DFT results

(11-20)-oriented HgCd4S5 surface (space group R3m, #160), HgCd4S5-terminated, with HgCd4S5 beneath, from the bulk band edges
functional: HSE06 hybrid DFT
valence band maximum below the vacuum level: 6.4 eV